{"compound": "SnNbS3Se", "space_group": "P3m1, trigonal", "system": "lattice fixed to that of NbPtS3Se", "method": "rVV10", "density of states N(E) averaged over approximately E_F ± 0.2 eV [states/eV per atom]": 0.374}
{"compound": "NiOBr", "space_group": "Pmmn, orthorhombic", "method": "r²SCAN+rVV10", "enthalpy of formation [eV per atom]": -0.87}
{"compound": "C10H8N2S", "space_group": "P-1, triclinic", "system": "pressurized to 1.5 GPa", "method": "r²SCAN+D3(BJ)", "remark": "doubtful", "hole effective mass (harmonic mean over directions) [m_0]": 2.927}
{"compound": "CoCsC4O4", "space_group": "I-4, tetragonal", "system": "biaxially strained by -1.5% in the (001) plane, cell otherwise fixed", "method": "HSE06", "calculated minimum direct band gap [eV]": 5.194}
{"compound": "CuGeF6", "space_group": "R-3, rhombohedral", "method": "OFR2", "density of states N(E) averaged over approximately E_F ± 0.2 eV [states/eV per atom]": 0.568, "spin polarisation of the electronic states near the Fermi level [%]": -100, "largest on-site spin moment [μ_B]": 0.785}
{"compound": "ScGe3O6H3", "space_group": "R3m, rhombohedral", "method": "PBEsol", "electron effective mass m* [m_0]": 0.81}
{"compound": "Hg2Zn3MgTe6", "space_group": "C2, monoclinic", "system": "under biaxial strain of +0.8% in the (001) plane", "method": "HSE06", "mean atomic volume [Å^3/atom]": 31.9}
{"compound": "AlCo3Fe2", "space_group": "P-3m1, trigonal", "method": "r²SCAN", "density of states N(E) averaged over approximately E_F ± 0.4 eV [states/eV per atom]": 0.227, "spin polarisation of the electronic states near the Fermi level [%]": 35.18, "largest on-site spin moment [μ_B]": 2.978}
{"compound": "C12H12Br4CuN2", "space_group": "P-1, triclinic", "system": "pressurized to 2 GPa", "method": "r²SCAN+D3(BJ)", "longest Cu bond length in the first coordination shell [Å]": 2.447, "dilatation ΔV/V [%]": -9.239}
{"compound": "Sn2Cr", "space_group": "P6_222, hexagonal", "method": "v2-sregTM", "magnetic moment per atom [μB per atom]": 0.86}
{"compound": "Ru2TaMg", "space_group": "P4/mmm, tetragonal", "method": "PBEsol", "bulk modulus B_0 [GPa]": 185}
{"compound": "TiZnCu", "space_group": "P6/mmm", "method": "PBEsol", "enthalpy of formation [eV per atom]": -0.18}
{"compound": "Ni12Pd3Mn", "space_group": "P4/mmm, tetragonal", "method": "PBEsol", "mean atomic volume [Å^3/atom]": 11.4}
{"compound": "A-cerous oxide", "method": "MS-PBEl", "spin polarisation of the electronic states near the Fermi level [%]": 100, "largest on-site spin moment [μ_B]": 0.873}
{"compound": "Pb3Cd3Se2Te4", "space_group": "Cm, monoclinic", "method": "MACE-MPA-0 (machine-learned potential)", "Voigt–Reuss–Hill shear modulus [GPa]": 6.64, "Young's modulus E in the Hill approximation [GPa]": 17.60, "Poisson's ratio (Hill)": 0.325, "speed of sound (longitudinal, polycrystalline) [km s⁻¹]": 2.028, "transverse sound velocity v_t of the polycrystalline aggregate [km s⁻¹]": 1.033, "θ_D from elastic constants [K]": 104.2}
{"compound": "tetragonal CHN", "space_group": "I4mm, tetragonal", "method": "HSE06+D3", "remark": "without LO-TO splitting", "top zone-centre optical mode [1/cm]": 3207}
{"compound": "SrPbPBr", "space_group": "R3m, rhombohedral", "system": "+1.5% [1-100] uniaxial strain", "method": "rev-vdW-DF2", "calculated minimum direct band gap [eV]": 1.417}
{"compound": "ZnSnPbSe3", "space_group": "P3m1, trigonal", "method": "PET-OMat-S (machine-learned potential)", "remark": "without LO-TO splitting", "top zone-centre optical mode [1/cm]": 206}
{"compound": "AlPd3AuNi", "space_group": "P-6m2, hexagonal", "method": "EAM (force field)", "mean atomic volume [Å^3/atom]": 15.2}
{"compound": "Zr3Ca4O10", "space_group": "I4/mmm, tetragonal", "system": "pressurized to 2 GPa", "method": "r²SCAN", "electron effective mass m* [m_0]": 0.55}
{"compound": "YGe2", "space_group": "C2/m, monoclinic", "method": "r²SCAN", "density of states N(E) averaged over approximately E_F ± 0.2 eV [states/eV per atom]": 0.411, "E − E(AlB2-type) [meV/atom]": -50.62}
{"compound": "TiCo2Si2", "space_group": "I4/mmm, tetragonal", "method": "HSE06", "lowest zone-centre optic mode frequency (negative when imaginary) [1/cm]": 171.5}
{"compound": "C12H8AgN5O3", "space_group": "C2", "system": "at 3 GPa", "method": "HSE06+D3", "calculated minimum direct band gap [eV]": 3.054}
{"compound": "Fe8Mn2Cr2Tm", "space_group": "Immm, orthorhombic", "method": "PBE", "mean atomic volume [Å^3/atom]": 12.4}
{"compound": "Al4Nb2Y", "space_group": "I4/mmm, tetragonal", "method": "r²SCAN", "lowest zone-centre optic mode frequency (negative when imaginary) [1/cm]": 135.7}
{"compound": "Pd2Si", "space_group": "P63/mmc", "system": "at 20 GPa", "method": "r²SCAN", "dilatation ΔV/V [%]": -8.441}
{"compound": "VWTa2Se8", "space_group": "P3m1, trigonal", "system": "lattice fixed to that of Ta2WVS8", "method": "HSE06", "remark": "doubtful", "magnetic moment per atom [μB per atom]": 0.08}
{"compound": "Sn3Pd2Hf3", "space_group": "P-62m, hexagonal", "method": "TM", "remark": "doubtful: it includes the strain energy of another functional's geometry", "enthalpy of formation [eV per atom]": -0.61}
{"compound": "NbTa3Na4O12", "space_group": "Im-3m, cubic", "method": "HSE06", "enthalpy of formation [eV per atom]": -2.72}
{"compound": "AuInF5", "space_group": "P4/n", "method": "r²SCAN-L", "remark": "doubtful: differences from other cells or methods may come from unequal k-meshes, smearings or other settings", "density of states N(E) averaged over approximately E_F ± 0.4 eV [states/eV per atom]": 0.256}
{"compound": "PtNiTa", "space_group": "C2/m, monoclinic", "method": "PBEsol", "density of states N(E) averaged over approximately E_F ± 0.4 eV [states/eV per atom]": 0.499}
{"compound": "open-framework Si (Si24)", "space_group": "Cmcm", "system": "+3.38% shear strain between [010] and [100]", "method": "HSE06", "nearest-neighbor distance averaged over all atoms [Å]": 2.335, "shortest center-to-vertex distance in the Si coordination polyhedron [Å]": 2.333, "longest Si bond length in the first coordination shell [Å]": 2.372}